Formula	System	Method	Remark	Result
H-on-O substitution in a metal-insulator-metal stack (monoclinic HfO2(010), Mo(110) electrodes, 5.6 added O/nm²)	N = 9.4×10¹³ cm⁻², 1.8 Å from the electrode's outermost plane at interface 1, site with 2 Hf and 1 Mo bonds	DFT-r2SCAN	one site in one model	defect-to-electrode electron transfer (Bader charge analysis) 0.45; nearest-neighbour distance of the H atom (H–Mo) 1.85 Å; QTAIM atomic charge of H -0.61 e
Ru on Al's site in a stack of amorphous Al2O3 between Ru(0001) electrodes	2.0 Å from the electrode's outer plane at interface 1, at a site bonded to 3 O + 2 Ru, 10.5×10¹³ per cm²	DFT-HSE06	one site in one model; includes a false magnetism of the electrode	defect-to-electrode electron transfer (Bader charge analysis) -0.78; QTAIM atomic charge of Ru 0.78 e
interstitial O in a stack of amorphous Al2O3 between TiN(001) electrodes with 5.2 more O per nm²	1.7 Å from the electrode's outer plane at interface 1, 8.6×10¹³ per cm²	DFT-PBEsol	one site in one model; the defect moves or rebonds away from this site; includes another atom's leaving its site	defect-to-electrode electron transfer (Bader charge analysis) -1.47; QTAIM atomic charge of O -1.26 e
Ti_Si in the TiN(001)/a-SiO2/TiN(001) stack with 1.7 excess O per nm²	N = 8.6×10¹³ cm⁻², 2.1 Å from the electrode's outermost plane at interface 1, site with 1 N and 3 O bonds	DFT-HSE06	one site in one model	defect-to-electrode electron transfer (Bader charge analysis) -0.51; QTAIM atomic charge of Ti 2.17 e
Ti on Hf's site in a stack of amorphous HfO2 between TiN(001) electrodes with 5.2 more O per nm²	2.6 Å from the electrode's outer plane at interface 1, at a site bonded to 1 N + 7 O, 8.6×10¹³ per cm²	DFT-r2SCAN	one site in one model	defect-to-electrode electron transfer (Bader charge analysis) -0.01; nearest-neighbour distance of the Ti atom (Ti–O) 1.8 Å; QTAIM atomic charge of Ti 2.32 e
interstitial O in a stack of orthorhombic Hf0.5Zr0.5O2 between TiN(111) electrodes	N = 6.3×10¹³ cm⁻², 1.2 Å from the electrode's outermost plane at interface 2	DFT-PBEsol	one site in one model	defect-to-electrode electron transfer (Bader charge analysis) -0.79; QTAIM atomic charge of O -1.33 e
N_O in an amorphous-Al2O3 stack between W(110) electrodes carrying 6.2×10¹⁴ additional O per cm²	interface #1, 8.8 Å from the electrode's outermost atomic layer, in amorphous Al2O3, CN = 3 (Al), 8.8×10¹³/cm²	DFT-HSE06	one site in one model; includes another atom's leaving its site; unstable Bader basins	defect-to-electrode electron transfer (Bader charge analysis) -0.45; QTAIM atomic charge of N -2.44 e
Al on Hf's site in a stack of amorphous HfO2 between TaN(001) electrodes	2.4 Å from the electrode's outer plane at interface 1, at a site bonded to 1 N + 6 O, 8.0×10¹³ per cm²	DFT-HSE06	one site in one model; includes another atom's leaving its site	defect-to-electrode electron transfer (Bader charge analysis) 1.21; QTAIM atomic charge of Al 2.54 e
interstitial H in a stack of monoclinic HfO2(001) between TaC(001) electrodes	1.9 Å from the electrode's outer plane at interface 1, 7.5×10¹³ per cm²	DFT-r2SCAN	one site in one model	defect-to-electrode electron transfer (Bader charge analysis) -0.45; nearest-neighbour distance of the H atom (H–Ta) 1.97 Å; QTAIM atomic charge of H -0.57 e
an O vacancy in a stack of amorphous HfO2 between W(110) electrodes with 6.2 more O per nm²	4.0 Å from the electrode's outer plane at interface 1, in the amorphous HfO2, at a site bonded to 4 Hf, 8.8×10¹³ per cm²	LAK	one site in one model; only metastable here	defect-to-electrode electron transfer (Bader charge analysis) 0.92
N interstitial in a metal–insulator–metal stack of amorphous HfO2 with Pt(111) electrodes	N = 9.9×10¹³ cm⁻², 0.9 Å from the electrode's outermost plane at interface 1	LAK	one site in one model; run without spin	defect-to-electrode electron transfer (Bader charge analysis) -0.96; QTAIM atomic charge of N -0.98 e
interstitial H in a Ti3AlC(001)/m-HfO2(001)/Ti3AlC(001) stack	N = 7.5×10¹³ cm⁻², 1.8 Å from the electrode's outermost plane at interface 1	DFT-r2SCAN	one site in one model	defect-to-electrode electron transfer (Bader charge analysis) -0.50; nearest-neighbour distance of the H atom (H–Hf) 2.05 Å; QTAIM atomic charge of H -0.67 e
interstitial O in a stack of orthorhombic Hf0.5Zr0.5O2 between W(001) electrodes	1.9 Å from the electrode's outer plane at interface 1, 7.5×10¹³ per cm²	LAK	one site in one model	defect-to-electrode electron transfer (Bader charge analysis) -1.00; QTAIM atomic charge of O -1.38 e
O interstitial in a metal–insulator–metal stack of amorphous Al2O3 with Mo(110) electrodes	N = 8.9×10¹³ cm⁻², 2.1 Å from the electrode's outermost plane at interface 1	DFT-HSE06	one site in one model	defect-to-electrode electron transfer (Bader charge analysis) -0.61; QTAIM atomic charge of O -1.65 e
interstitial O in a stack of amorphous SiO2 between W(110) electrodes with 1.8 more O per nm²	2.0 Å from the electrode's outer plane at interface 2, 8.8×10¹³ per cm²	DFT-HSE06	one site in one model	defect-to-electrode electron transfer (Bader charge analysis) -0.31; QTAIM atomic charge of O -1.47 e
an O vacancy in a stack of amorphous SiO2 between Ru(0001) electrodes with 1.1 more O per nm²	3.8 Å from the electrode's outer plane at interface 1, in the amorphous SiO2, at a site bonded to 2 Si, 10.5×10¹³ per cm²	DFT-HSE06	one site in one model; run without spin	defect-to-electrode electron transfer (Bader charge analysis) -0.03; minimum Si-Si distance across the vacant site 2.51 Å
oxygen vacancy in an O-rich Mo(110)/a-SiO2/Mo(110) stack (1.8 additional O per nm²)	interface #1, 3.6 Å from the electrode's outermost atomic layer, in amorphous SiO2, CN = 2 (Si), 8.9×10¹³/cm²	DFT-r2SCAN	one site in one model	defect-to-electrode electron transfer (Bader charge analysis) 0.00; minimum Si-Si distance across the vacant site 2.59 Å
O interstitial in a stack of amorphous Ta2O5 between two TiN(001) electrodes	N = 8.6×10¹³ cm⁻², 1.9 Å from the electrode's outermost plane at interface 1	DFT-r2SCAN	one site in one model; the defect moves or rebonds away from this site	defect-to-electrode electron transfer (Bader charge analysis) -0.69; nearest-neighbour distance of the O atom (O–Ta) 1.97 Å; QTAIM atomic charge of O -1.24 e
H interstitial in a stack of amorphous ZrO2 between two TiN(001) electrodes	z = 8.4 Å from the electrode's outer plane, interface 1, within a-ZrO2, 8.6×10¹³ cm⁻²	LAK	one site in one model	defect-to-electrode electron transfer (Bader charge analysis) -0.14; QTAIM atomic charge of H -0.59 e
interstitial N in a stack of amorphous HfO2 and amorphous SiO2 between TiN(001) electrodes with 1.7 more O per nm²	2.1 Å from the electrode's outer plane at interface 1 (with the amorphous HfO2), 8.6×10¹³ per cm²	DFT-HSE06	one site in one model; the defect moves or rebonds away from this site	defect-to-electrode electron transfer (Bader charge analysis) -1.35; QTAIM atomic charge of N -1.66 e
O interstitial in a metal–insulator–metal stack of amorphous Al2O3 with Pt(111) electrodes	N = 9.9×10¹³ cm⁻², 1.2 Å from the electrode's outermost plane at interface 1	LAK	one site in one model; run without spin	defect-to-electrode electron transfer (Bader charge analysis) -1.06; QTAIM atomic charge of O -1.13 e
La_Si in the TaN(001)/a-SiO2/TaN(001) stack with 4.0 excess O per nm²	interface #1, 3.7 Å from the electrode's outermost atomic layer, in amorphous SiO2, CN = 4 (O), 8.0×10¹³/cm²	DFT-PBEsol	one site in one model; includes another atom's leaving its site	defect-to-electrode electron transfer (Bader charge analysis) -0.35; QTAIM atomic charge of La 2.18 e
Cl_O substitutional defect in an Ru(0001)/amorphous HfO2/Ru(0001) metal-insulator-metal stack	N = 10.5×10¹³ cm⁻², 1.9 Å from the electrode's outermost plane at interface 1, site with 3 Hf and 1 Ru bonds	DFT-HSE06	one site in one model; includes another atom's leaving its site; run without spin	defect-to-electrode electron transfer (Bader charge analysis) 0.45; QTAIM atomic charge of Cl -0.63 e